{"formula": "polar orthorhombic (Pca21) HfO2", "case": "(111) film at +1% biaxial strain", "xc": "r²SCAN+rVV10", "volume per cation site [Å³]": 33.49, "mean polar displacement of the anions from their fluorite sites [Å]": 0.278, "mean in-plane stress (positive if tensile) [GPa]": 3.9}
{"formula": "ZB AlN containing 25% scandium (cation basis)", "case": "fully relaxed, single Al₃₆Sc₁₂N₄₈ SQS", "xc": "r²SCAN+rVV10", "volume per cation site [Å³]": 22.63}
{"formula": "polar o-HfO₂ co-doped on the cation sublattice with Sc (6.25%) and Nb (6.25%)", "case": "fully relaxed, one Hf₂₈Sc₂Nb₂O₆₄ SQS, uniform shift-across (SA) switching path through Pbcm, O passing through the cation planes", "xc": "r²SCAN+rVV10", "volume per cation site (at the transition state) [Å³]": 32.16, "theoretical band gap (at the transition state) [eV]": 3.72}
{"formula": "orthorhombic Pca2_1 ZrO₂ with Al and Ti on 12.5% and 6.25% of the cation sites and compensating V_O on 3.12% of the O sites", "case": "stress-free, single Zr₂₆Al₄Ti₂O₆₂ special quasirandom structure, lowest-barrier path found without constraints for polarization reversal in 32 formula units", "xc": "r²SCAN+rVV10", "volume per cation site (at the transition state) [Å³]": 33.02, "theoretical band gap (at the transition state) [eV]": 3.41}
{"formula": "polar orthorhombic (Pca21) Hf0.5Zr0.5O2 with Ce on 6.25% of the cation sites", "case": "(001) film at +2% biaxial strain, one quasi-random Hf15Zr15Ce2O64 cell, uniform polarization reversal through the tetragonal structure", "xc": "r²SCAN+rVV10", "remark": "the tetragonal structure is no minimum here, so the path may pass by others", "volume per cation site (at the transition state) [Å³]": 35.02, "theoretical band gap (at the transition state) [eV]": 2.59}
{"formula": "wurtzite Al₀.₇₅Sc₀.₂₅N alloyed with Ga at 8.33% of the cation sites", "case": "(0001) layer biaxially strained by -3%, one Al₃₂Sc₁₂Ga₄N₄₈ quasirandom cell, no configurational averaging", "xc": "r²SCAN+rVV10", "volume per cation site [Å³]": 21.87, "c/a ratio": 1.652, "mean internal parameter u": 0.3771, "mean in-plane stress (positive if tensile) [GPa]": -11.7}
{"formula": "wurtzite ZnO alloyed with Mg at 33.3% of the cation sites", "case": "(0001) layer biaxially strained by -1%, one Zn₃₂Mg₁₆O₄₈ quasirandom cell, no configurational averaging", "xc": "r²SCAN+rVV10", "volume per cation site [Å³]": 23.21, "c/a ratio": 1.626, "mean internal parameter u": 0.3778, "mean in-plane stress (positive if tensile) [GPa]": -2.2}
{"formula": "strontium-doped HfO₂ in the polar Pca2_1 phase, Sr on 6.25% of cation sites with compensating V_O on 3.12% of O sites", "case": "(111) layer biaxially strained by +2%, one Hf₃₀Sr₂O₆₂ quasirandom cell, no configurational averaging", "xc": "r²SCAN+rVV10", "remark": "the polar phase is strongly distorted", "volume per cation site [Å³]": 34.14, "mean polar displacement of the anions from their fluorite sites [Å]": 0.206, "mean in-plane stress (positive if tensile) [GPa]": 3.4}
{"formula": "(Mg, Si)-codoped w-GaN with Mg on 8.33% and Si on 8.33% of cation sites", "case": "(0001) layer biaxially strained by -2%, one Ga₄₀Mg₄Si₄N₄₈ quasirandom cell, no configurational averaging", "xc": "r²SCAN+rVV10", "volume per cation site [Å³]": 21.78, "c/a ratio": 1.678, "mean internal parameter u": 0.3719, "mean in-plane stress (positive if tensile) [GPa]": -9.4}
{"formula": "ZB AlN containing 8.33% gallium (cation basis)", "case": "fully relaxed, single Al₄₄Ga₄N₄₈ SQS", "xc": "r²SCAN+rVV10", "volume per cation site [Å³]": 20.94}
{"formula": "calcium-doped Hf₀.₅Zr₀.₅O₂ in the polar Pca2_1 phase, Ca on 3.12% of cation sites with compensating V_O on 1.56% of O sites", "case": "(111) film, +1% biaxial strain, Zr₁₆Hf₁₅CaO₆₃ SQS cell, homogeneous polarization switching with polar and spacer layers interchanged", "xc": "r²SCAN+rVV10", "volume per cation site (at the transition state) [Å³]": 33.90, "theoretical band gap (at the transition state) [eV]": 4.33}
{"formula": "calcium-doped HfO₂ in the polar Pca2_1 phase, Ca on 3.12% of cation sites with compensating V_O on 1.56% of O sites", "case": "(001) film, +2% biaxial strain, Hf₃₁CaO₆₃ SQS cell, homogeneous polarization switching via the tetragonal phase", "xc": "r²SCAN+rVV10", "remark": "the tetragonal structure is no minimum here, so the path may pass by others", "volume per cation site (at the transition state) [Å³]": 34.34, "theoretical band gap (at the transition state) [eV]": 4.41}
{"formula": "non-polar orthorhombic (Pbcn) HfO2 with Ga on 18.8% of the cation sites and compensating vacancies on 4.69% of the O sites", "case": "stress-free, one quasi-random Hf26Ga6O61 cell", "xc": "r²SCAN+rVV10", "volume per cation site [Å³]": 35.44}
{"formula": "tetragonal P42/nmc Hf₀.₅Zr₀.₅O₂ with Mg substituting 3.12% of the cation sites and charge-compensating vacancies on 1.56% of the O sites", "case": "film constrained in plane to the (111) net of the polar phase, biaxially strained by +1%, own lowest-energy orientation, alloy modeled by one Zr₁₆Hf₁₅MgO₆₃ SQS", "xc": "r²SCAN+rVV10", "remark": "the tetragonal cell is distorted, and is tetragonal only on average", "volume per cation site [Å³]": 33.43, "mean in-plane stress (positive if tensile) [GPa]": 0.7}
{"formula": "wurtzite AlN with Lu on 16.7% of the cation sites", "case": "(0001) film at +1% biaxial strain, one quasi-random Al40Lu8N48 cell, lowest unconstrained path found for polarization reversal in 48 formula units", "xc": "r²SCAN+rVV10", "volume per cation site (at the transition state) [Å³]": 22.89, "c/a ratio (at the transition state)": 1.555, "theoretical band gap (at the transition state) [eV]": 3.54}
{"formula": "ZB ZnO containing 50% cadmium (cation basis)", "case": "fully relaxed, single Zn₂₄Cd₂₄O₄₈ SQS", "xc": "r²SCAN+rVV10", "volume per cation site [Å³]": 27.37}
{"formula": "polar o-HfO₂ (Pca2_1) with a cation sublattice that is 12.5% Ta and 3.12% vacant, the vacancies compensating the Ta", "case": "unstressed, one Hf₂₇Ta₄O₆₄ SQS, uniform polarization inversion, polar → tetragonal → reversed polar", "xc": "r²SCAN+rVV10", "remark": "the tetragonal structure is distorted", "volume per cation site (at the transition state) [Å³]": 33.13, "theoretical band gap (at the transition state) [eV]": 4.22}
{"formula": "tetragonal P42/nmc ZrO₂ co-doped with Y on 3.12% of cation sites and F on 1.56% of anion sites", "case": "fully relaxed, single Zr₃₁YO₆₃F SQS", "xc": "r²SCAN+rVV10", "volume per cation site [Å³]": 33.75}
{"formula": "germanium-doped tetragonal-phase ZrO₂ (P42/nmc), doping level 18.8% of cation sites", "case": "fully relaxed, single Zr₂₆Ge₆O₆₄ SQS", "xc": "r²SCAN+rVV10", "volume per cation site [Å³]": 33.03}
{"formula": "wurtzite GaN with Nd on 16.7% of the cation sites", "case": "stress-free, one quasi-random Ga40Nd8N48 cell, uniform polarization reversal through the layered hexagonal structure", "xc": "r²SCAN+rVV10", "remark": "4f levels left out", "volume per cation site (at the transition state) [Å³]": 25.09, "c/a ratio (at the transition state)": 1.437, "theoretical band gap (at the transition state) [eV]": 1.51}
{"formula": "ZrO₂ in the antipolar Pbca structure with a cation-site Ti doping level of 6.25%", "case": "film constrained in plane to the (111) net of the polar phase, biaxially strained by -2%, own lowest-energy orientation, alloy modeled by one Zr₃₀Ti₂O₆₄ SQS", "xc": "r²SCAN+rVV10", "volume per cation site [Å³]": 32.65, "mean in-plane stress (positive if tensile) [GPa]": -7.0}
{"formula": "orthorhombic Pca2_1 ZrO₂ with La and Gd on 3.12% and 3.12% of the cation sites and compensating V_O on 1.56% of the O sites", "case": "stress-free, one SQS (Zr₃₀LaGdO₆₃), homogeneous switching, polar layers become spacers and spacers become polar", "xc": "r²SCAN+rVV10", "remark": "4f levels left out", "volume per cation site (at the transition state) [Å³]": 34.49, "theoretical band gap (at the transition state) [eV]": 4.01}
{"formula": "nonpolar orthorhombic Pbcn Hf₀.₅Zr₀.₅O₂ co-doped with 6.25% Sc on the cation sublattice and 3.12% F on the anion sublattice", "case": "fully relaxed, single Hf₁₅Zr₁₅Sc₂O₆₂F₂ SQS", "xc": "r²SCAN+rVV10", "volume per cation site [Å³]": 36.70}
{"formula": "tetragonal P42/nmc HfO₂ with Sr substituting 6.25% of the cation sites and charge-compensating vacancies on 3.12% of the O sites", "case": "fully relaxed, single Hf₃₀Sr₂O₆₂ SQS", "xc": "r²SCAN+rVV10", "remark": "the tetragonal cell is distorted, and is tetragonal only on average", "volume per cation site [Å³]": 33.50}
{"formula": "cadmium-doped HfO₂ in the polar Pca2_1 phase, Cd on 6.25% of cation sites with compensating V_O on 3.12% of O sites", "case": "stress-free, single Hf₃₀Cd₂O₆₂ special quasirandom structure, lowest-barrier path found without constraints for polarization reversal in 32 formula units", "xc": "r²SCAN+rVV10", "volume per cation site (at the transition state) [Å³]": 33.16, "theoretical band gap (at the transition state) [eV]": 3.58}
{"formula": "aluminum-doped Hf₀.₅Zr₀.₅O₂ in the polar Pca2_1 phase, Al on 6.25% of cation sites with compensating V_O on 1.56% of O sites", "case": "(001)-oriented film at +2% epitaxial strain, biaxial, one Hf₁₅Zr₁₅Al₂O₆₃ special quasirandom structure, uniform switching through the Pbcm phase, oxygen ions passing through the cation planes", "xc": "r²SCAN+rVV10", "volume per cation site (at the transition state) [Å³]": 33.19, "theoretical band gap (at the transition state) [eV]": 3.62}
{"formula": "polar orthorhombic (Pca21) HfO2 with uncompensated vacancies on 1.56% of the O sites", "case": "(001) film at -2% biaxial strain, Hf32O63 cell", "xc": "r²SCAN+rVV10", "volume per cation site [Å³]": 32.15, "mean polar displacement of the anions from their fluorite sites [Å]": 0.306, "mean in-plane stress (positive if tensile) [GPa]": -10.5}
{"formula": "cation–anion codoped Pca2₁ ZrO₂ (Ga on 12.5% of cation sites, F on 6.25% of anion sites)", "case": "unstressed, one Zr₂₈Ga₄O₆₀F₄ SQS, uniform polarization inversion, polar → tetragonal → reversed polar", "xc": "r²SCAN+rVV10", "volume per cation site (at the transition state) [Å³]": 33.96, "theoretical band gap (at the transition state) [eV]": 4.46}
{"formula": "w-Al₀.₇₅Sc₀.₂₅N with 12.5% Ge and 4.17% compensating vacancies on the cation sublattice", "case": "fully relaxed, single Al₂₈Sc₁₂Ge₆N₄₈ SQS", "xc": "r²SCAN+rVV10", "volume per cation site [Å³]": 22.66, "c/a ratio": 1.545, "mean internal parameter u": 0.3979}
{"formula": "P42/nmc tetragonal ZrO₂ containing 9.38% yttrium and 9.38% vanadium on the metal sites", "case": "fully relaxed, single Zr₂₆Y₃V₃O₆₄ SQS", "xc": "r²SCAN+rVV10", "volume per cation site [Å³]": 33.93}
{"formula": "P6_3mc AlN", "case": "(0001) epitaxial film, +1% biaxial strain, polarization reversal of 48 formula units along the lowest path found without constraints", "xc": "r²SCAN+rVV10", "volume per cation site (at the transition state) [Å³]": 21.30, "c/a ratio (at the transition state)": 1.597, "theoretical band gap (at the transition state) [eV]": 4.30}
{"formula": "antipolar orthorhombic (Pbca) Hf0.5Zr0.5O2 with Si on 6.25% of the cation sites", "case": "clamped to the polar phase's (001) plane at +2% biaxial strain, in its own lowest orientation, one quasi-random Hf15Zr15Si2O64 cell", "xc": "r²SCAN+rVV10", "volume per cation site [Å³]": 34.00, "mean in-plane stress (positive if tensile) [GPa]": 7.7}